Relaxed structures from a DFT study of these cases:
- the reaction Zr* + F* + iPrOH(g) → Zr(OiPr)* + HF(g) at a top Zr atom (originally bonded to 6 F; already out on the surface, 6.4 Å from its lattice site) on fluorinated monoclinic ZrO2(-111), with 18.0 F per nm²
- the reaction Zr(OiPr)* + 3 F* → Zr vacancy + ZrF3(OiPr)(g) at a top Zr atom (originally bonded to 6 F; already out on the surface, 6.4 Å from its lattice site) on fluorinated monoclinic ZrO2(-111), with 18.0 F per nm²
- the reaction Zr* + 4 F* → Zr vacancy + ZrF4(g) at a top Zr atom (originally bonded to 6 F; already out on the surface, 6.4 Å from its lattice site) on fluorinated monoclinic ZrO2(-111), with 18.0 F per nm²
- the reaction Zr* + 4 F* + iPrOH(g) → Zr vacancy + ZrF3(OiPr)(g) + HF(g) at a top Zr atom (originally bonded to 6 F; already out on the surface, 6.4 Å from its lattice site) on fluorinated monoclinic ZrO2(-111), with 18.0 F per nm²
- a top Zr atom (originally bonded to 6 F; already out on the surface, 6.4 Å from its lattice site) carrying 1 OiPr (the surface has 1 F fewer) on fluorinated monoclinic ZrO2(-111), with 18.0 F per nm²

They can include metastable forms and reference structures, such as a clean host or a free molecule. Learned potentials proposed many of the starting structures, and made any amorphous part.

A slab (C3F47H7O49Zr36), relaxed in r2SCAN+rVV10 with the first 48 atoms held:
142
Lattice="11.9703 0 0 -4.9808 11.1149 0 0 0 30" pbc="T T F"
F 9.416 1.998 6.005
F 3.769 5.708 6.004
F -1.879 9.416 6
F 6.556 1.361 6.582
F 0.907 5.067 6.582
F 7.224 8.771 6.582
F 2.499 2.951 6.812
F 8.819 6.657 6.812
F 3.168 10.36 6.813
F -0.054 2.424 6.918
F 6.268 6.127 6.92
F 0.618 9.832 6.919
F 1.662 0.015 7.116
F 7.983 3.722 7.116
F 2.332 7.427 7.116
F 10.669 0.321 7.457
F 5.018 4.027 7.457
F -0.633 7.733 7.457
Zr 9.733 2.516 7.792
Zr 4.082 6.221 7.793
Zr -1.568 9.925 7.79
O 4.276 0.652 7.855
O -1.375 4.358 7.854
O 4.945 8.062 7.856
Zr 6.382 0.217 8.083
Zr 0.73 3.923 8.081
Zr 7.05 7.628 8.082
Zr 3.832 2.529 8.253
Zr -1.818 6.235 8.253
Zr 4.502 9.94 8.254
F 8.421 0.907 8.529
F 2.77 4.612 8.528
F -2.88 8.319 8.529
Zr 0.496 0.382 8.725
Zr 6.815 4.087 8.724
Zr 1.165 7.793 8.724
F 1.828 2.098 8.913
F 8.149 5.802 8.914
F 2.499 9.507 8.915
O 5.924 2.207 8.965
O 0.273 5.912 8.964
O 6.593 9.617 8.966
O -0.662 2.122 9.224
O 5.658 5.827 9.225
O 0.008 9.533 9.225
O 8.57 3.279 9.473
O 2.92 6.984 9.473
O -2.73 10.69 9.473
O 3.84 2.951 10.201
O -1.811 6.655 10.207
O 4.532 10.414 10.19
O 6.663 0.235 10.533
O 1.012 3.935 10.527
O 7.327 7.641 10.549
O 0.231 0.308 10.822
O 6.546 4.007 10.816
O 0.9 7.701 10.844
Zr 5.57 2.018 11.127
Zr -0.107 5.743 11.154
Zr 6.201 9.444 11.155
O 4.258 0.458 11.303
Zr -0.274 2.356 11.281
O -1.392 4.156 11.304
O 4.903 7.867 11.262
Zr 0.39 9.772 11.346
Zr 6.033 6.077 11.35
Zr 8.6 3.555 11.494
Zr 2.96 7.248 11.538
Zr -2.687 10.958 11.531
O 9.774 1.767 11.629
O 4.067 5.434 11.602
O -1.587 9.145 11.553
Zr 8.452 0.178 11.779
Zr 2.774 3.855 11.784
Zr -2.869 7.576 11.784
O 2.47 9.322 12.039
O 1.727 1.901 12.127
O 8.085 5.59 12.08
O 7.383 1.999 12.314
O 1.649 5.66 12.395
O -3.979 9.397 12.355
O 4.489 2.907 12.655
O -1.142 6.642 12.707
O 5.131 10.309 12.678
F -0.216 2.78 13.42
O 6.057 6.474 13.419
O 0.423 9.965 13.408
O 2.741 0.035 13.626
F 9.195 3.939 13.625
O 3.293 7.456 13.65
O 8.06 0.042 13.926
O 2.45 3.709 13.931
O -3.244 7.457 13.926
O 6.61 3.82 14.043
O 0.173 0.199 14.15
Zr 2.203 9.236 14.141
Zr 7.676 5.533 14.188
F 0.834 7.47 14.246
F 5.625 1.233 14.312
Zr 1.564 1.678 14.257
F 6.241 8.838 14.546
Zr 4.655 3.447 14.584
F -0.12 5.055 14.604
Zr -3.648 9.53 14.632
Zr 2.077 5.671 14.68
Zr -1.234 7.134 14.714
Zr 5.215 10.952 14.694
O 9.701 1.777 14.936
Zr 7.569 1.999 14.854
O 4.14 5.314 15.035
O -1.594 9.052 15.051
Zr -0.681 10.835 15.143
Zr 4.885 7.234 15.202
F 3.441 1.88 15.341
F 3.98 9.296 15.357
Zr -1.413 3.551 15.541
F -2.44 5.586 15.454
F 0.404 2.462 15.773
F 6.691 6.162 15.834
F 1.101 9.747 15.774
F 2.026 0.025 15.887
F 8.372 3.599 15.94
F 2.739 7.21 15.958
F 5.811 2.825 16.133
F 1.734 4.782 16.336
F 8.043 8.657 16.305
F 7.524 0.892 16.395
F -0.386 6.873 16.429
F 5.895 10.73 16.474
F 4.482 0.14 16.975
F 5.086 7.62 17.033
O -1.284 3.715 17.364
H 0.824 2.615 18.591
H -0.599 1.559 18.706
H 0.526 5.149 18.698
C -1.037 3.675 18.782
H -1.092 5.829 18.93
C -0.148 2.483 19.069
H 9.95 3.54 19.244
C -0.434 5.001 19.193
H 0.005 2.395 20.146
H -0.28 5.008 20.273

A slab (C3F47H7O49Zr36), relaxed in r2SCAN+rVV10 with the first 48 atoms held:
142
Lattice="11.9703 0 0 -4.9808 11.1149 0 0 0 30" pbc="T T F"
F 9.416 1.998 6.005
F 3.769 5.708 6.004
F -1.879 9.416 6
F 6.556 1.361 6.582
F 0.907 5.067 6.582
F 7.224 8.771 6.582
F 2.499 2.951 6.812
F 8.819 6.657 6.812
F 3.168 10.36 6.813
F -0.054 2.424 6.918
F 6.268 6.127 6.92
F 0.618 9.832 6.919
F 1.662 0.015 7.116
F 7.983 3.722 7.116
F 2.332 7.427 7.116
F 10.669 0.321 7.457
F 5.018 4.027 7.457
F -0.633 7.733 7.457
Zr 9.733 2.516 7.792
Zr 4.082 6.221 7.793
Zr -1.568 9.925 7.79
O 4.276 0.652 7.855
O -1.375 4.358 7.854
O 4.945 8.062 7.856
Zr 6.382 0.217 8.083
Zr 0.73 3.923 8.081
Zr 7.05 7.628 8.082
Zr 3.832 2.529 8.253
Zr -1.818 6.235 8.253
Zr 4.502 9.94 8.254
F 8.421 0.907 8.529
F 2.77 4.612 8.528
F -2.88 8.319 8.529
Zr 0.496 0.382 8.725
Zr 6.815 4.087 8.724
Zr 1.165 7.793 8.724
F 1.828 2.098 8.913
F 8.149 5.802 8.914
F 2.499 9.507 8.915
O 5.924 2.207 8.965
O 0.273 5.912 8.964
O 6.593 9.617 8.966
O -0.662 2.122 9.224
O 5.658 5.827 9.225
O 0.008 9.533 9.225
O 8.57 3.279 9.473
O 2.92 6.984 9.473
O -2.73 10.69 9.473
O 3.827 2.943 10.207
O -1.817 6.654 10.202
O 4.527 10.383 10.205
O 6.654 0.234 10.503
O 0.975 3.878 10.505
O 7.351 7.654 10.54
O 0.239 0.301 10.833
O 6.553 3.997 10.83
O 0.877 7.729 10.83
Zr 5.555 2.014 11.086
Zr -0.088 5.716 11.122
Zr 6.222 9.421 11.136
O 4.243 0.471 11.322
Zr -0.292 2.343 11.287
Zr 6.026 6.061 11.336
O 4.943 7.861 11.277
O -1.394 4.136 11.375
Zr 0.386 9.773 11.357
O 4.08 5.427 11.536
Zr 2.944 7.23 11.54
Zr -2.68 10.962 11.542
O 9.717 1.737 11.602
Zr 8.606 3.56 11.56
O -1.583 9.148 11.598
Zr 8.432 0.146 11.763
Zr 2.755 3.907 11.796
Zr -2.873 7.56 11.781
O 2.443 9.331 12.036
O 8.065 5.619 12.087
O 1.758 1.893 12.153
O 1.685 5.674 12.153
O 7.286 1.945 12.337
O -3.983 9.398 12.398
O 4.571 2.993 12.667
O -1.186 6.591 12.675
O 5.197 10.343 12.693
F -0.277 2.5 13.407
O 5.926 6.183 13.447
O 0.471 10.143 13.427
O 3.474 7.583 13.576
O 8.744 3.697 13.686
O -2.291 11.095 13.696
O 2.459 3.732 13.935
O -3.251 7.403 13.928
O 8.132 0.029 13.954
F 0.809 7.591 14.022
Zr 2.19 9.161 14.143
Zr 7.737 5.449 14.211
Zr 1.474 1.714 14.254
F 0.107 5.06 14.31
O 0.219 0.1 14.49
Zr 7.778 2.099 14.538
F 6.21 8.744 14.508
F 5.655 1.374 14.62
Zr 4.577 3.341 14.579
Zr -1.122 6.87 14.643
Zr -3.529 9.427 14.608
Zr 5.232 10.738 14.684
O 6.511 3.777 14.777
F 9.83 1.596 15.009
O -1.483 8.83 15.044
Zr 4.772 6.992 15.067
Zr -0.657 10.723 15.182
F 3.37 1.833 15.381
O 4.01 5.119 15.357
F 3.891 9.244 15.415
Zr 1.798 5.121 15.544
F -2.485 5.569 15.487
F 0.951 2.965 15.766
F 6.713 6.248 15.796
F 2.606 7.044 15.842
F 1.119 9.647 15.811
F -2.666 10.775 16.046
F 0.154 6.396 16.245
F 7.634 1.803 16.414
F 7.84 8.723 16.395
F 5.757 10.424 16.638
F 4.717 0.281 16.921
F 5.127 7.733 16.909
F 2.064 4.615 17.326
H 2.063 1.248 17.87
Zr 6.493 9.01 18.196
H 0.5 1.797 18.514
C 1.496 1.442 18.781
F 7.252 7.373 18.824
O -4.345 10.32 18.943
H -1.669 10.489 18.991
F 4.923 9.245 19.25
H 2.003 2.234 19.336
C 1.418 0.179 19.62
C -2.197 10.708 19.921
H 3.384 0.303 20.493
H -2.293 9.789 20.499
H 0.894 0.399 20.558

A slab (C3F47H7O49Zr36), relaxed in r2SCAN+rVV10 with the first 48 atoms held:
142
Lattice="11.9703 0 0 -4.9808 11.1149 0 0 0 30" pbc="T T F"
F 9.416 1.998 6.005
F 3.769 5.708 6.004
F -1.879 9.416 6
F 6.556 1.361 6.582
F 0.907 5.067 6.582
F 7.224 8.771 6.582
F 2.499 2.951 6.812
F 8.819 6.657 6.812
F 3.168 10.36 6.813
F -0.054 2.424 6.918
F 6.268 6.127 6.92
F 0.618 9.832 6.919
F 1.662 0.015 7.116
F 7.983 3.722 7.116
F 2.332 7.427 7.116
F 10.669 0.321 7.457
F 5.018 4.027 7.457
F -0.633 7.733 7.457
Zr 9.733 2.516 7.792
Zr 4.082 6.221 7.793
Zr -1.568 9.925 7.79
O 4.276 0.652 7.855
O -1.375 4.358 7.854
O 4.945 8.062 7.856
Zr 6.382 0.217 8.083
Zr 0.73 3.923 8.081
Zr 7.05 7.628 8.082
Zr 3.832 2.529 8.253
Zr -1.818 6.235 8.253
Zr 4.502 9.94 8.254
F 8.421 0.907 8.529
F 2.77 4.612 8.528
F -2.88 8.319 8.529
Zr 0.496 0.382 8.725
Zr 6.815 4.087 8.724
Zr 1.165 7.793 8.724
F 1.828 2.098 8.913
F 8.149 5.802 8.914
F 2.499 9.507 8.915
O 5.924 2.207 8.965
O 0.273 5.912 8.964
O 6.593 9.617 8.966
O -0.662 2.122 9.224
O 5.658 5.827 9.225
O 0.008 9.533 9.225
O 8.57 3.279 9.473
O 2.92 6.984 9.473
O -2.73 10.69 9.473
O 3.827 2.943 10.207
O -1.818 6.653 10.202
O 4.527 10.384 10.206
O 6.655 0.234 10.504
O 0.975 3.878 10.504
O 7.35 7.654 10.54
O 0.238 0.301 10.833
O 6.553 3.997 10.83
O 0.877 7.729 10.83
Zr 5.556 2.013 11.086
Zr -0.088 5.715 11.123
Zr 6.221 9.422 11.137
O 4.243 0.472 11.322
Zr -0.29 2.342 11.289
Zr 6.025 6.061 11.334
O 4.943 7.861 11.277
O -1.394 4.136 11.377
Zr 0.385 9.774 11.358
O 4.079 5.427 11.536
Zr 2.943 7.229 11.538
Zr -2.68 10.964 11.542
O 9.718 1.737 11.603
Zr 8.607 3.559 11.559
O -1.583 9.148 11.599
Zr 8.434 0.145 11.766
Zr 2.756 3.906 11.795
Zr -2.872 7.561 11.781
O 2.443 9.331 12.036
O 8.063 5.62 12.087
O 1.757 1.893 12.154
O 1.685 5.673 12.153
O 7.288 1.945 12.337
O -3.983 9.398 12.396
O 4.574 2.995 12.665
O -1.186 6.591 12.676
O 5.196 10.343 12.695
F -0.274 2.5 13.411
O 5.924 6.181 13.448
O 0.47 10.143 13.429
O 3.471 7.579 13.574
O 8.745 3.699 13.686
O -2.291 11.097 13.692
O 2.462 3.731 13.934
O -3.251 7.402 13.927
O 8.132 0.029 13.959
F 0.809 7.587 14.022
Zr 2.185 9.161 14.143
Zr 7.736 5.45 14.207
Zr 1.476 1.712 14.26
F 0.103 5.058 14.312
O 0.218 0.099 14.493
Zr 7.78 2.1 14.54
F 6.202 8.739 14.502
F 5.662 1.377 14.618
Zr 4.579 3.341 14.577
Zr -1.123 6.871 14.645
Zr -3.524 9.432 14.603
Zr 5.232 10.735 14.69
O 6.513 3.779 14.78
F 9.831 1.595 15.01
O -1.483 8.829 15.044
Zr 4.768 6.995 15.058
Zr -0.657 10.727 15.192
F 3.376 1.832 15.377
O 4.013 5.121 15.354
F 3.887 9.235 15.413
Zr 1.799 5.12 15.541
F -2.491 5.569 15.495
F 0.962 2.97 15.771
F 6.714 6.248 15.802
F 2.611 7.045 15.84
F 1.116 9.639 15.812
F -2.663 10.783 16.041
F 0.158 6.397 16.244
F 7.643 1.82 16.419
F 7.835 8.718 16.375
F 5.74 10.404 16.642
F 4.739 0.293 16.915
F 5.127 7.736 16.916
F 2.068 4.633 17.326
H -2.236 7.5 17.688
H 8.079 5.672 18.079
Zr 6.489 8.962 18.19
H -1.504 6.164 18.601
C -2.256 6.954 18.634
F -4.306 10.375 18.701
O 7.372 7.417 18.84
C 8.332 6.375 18.884
H -1.991 7.656 19.427
F 5.007 9.232 19.355
C 8.233 5.662 20.219
H 8.934 4.827 20.257
H 7.225 5.278 20.374
H 8.469 6.353 21.031
